crystal & space group & system & functional & remark & electron effective mass m* [m_0] \\
\hline
BiSr2SbO2S3 & P-1 & P-1 order with 80% unlike pairs & PBEsol & doubtful: it relaxed to a cell whose proportions differ from the given one's by over 8% & 0.38 \\
Cd6MgZnS6Se2 & Fmm2 & +3.6% biaxial strain in the (010) plane, other dimensions held & AK13 & - & 0.29 \\
ZrMnO3 & R3c & - & LDA & doubtful & 2.03 \\
C14H12N2O4 & P-1 & - & r²SCAN+D4 & doubtful & 3.04 \\
C6H6In2I2Se4 & P-1 & at 1 GPa & r²SCAN+D4 & - & 0.62 \\
C5FeO5 & C2/c & at 1 GPa & rVV10 & doubtful: two programs disagree under rVV10 & 4.45 \\
VNbCaO6 & Cm & - & WC & doubtful & 2.52 \\
C14H16N2S6 & P-1 & at 4 GPa & r²SCAN+D3(BJ) & - & 1.35 \\
Cu5PO4Te & P4/nmm & - & PBEsol & - & 0.25 \\
CsO2Cl & Cmcm & -3% biaxial strain in the (100) plane & r2SCAN & - & 0.77 \\
C6H22Br4N2Sn & P-1 & at 1 GPa & rVV10 & - & 1.01 \\
SiS2 & C2221 & - & HISS & - & 0.77 \\
WMoTl2BaO8 & R3m & - & r2SCAN & - & 1.72 \\
Al3Ga2BAs6 & Cm & +2.4% biaxial strain in the (010) plane, other dimensions held & EV93 & - & 0.15 \\
Al2ScLaO6 & Imm2 & -0.8% biaxial strain in the (001) plane & r2SCAN & - & 1.64 \\
C2Cl3N & Cmc21 & at 3 GPa & r²SCAN+D4 & - & 1.21 \\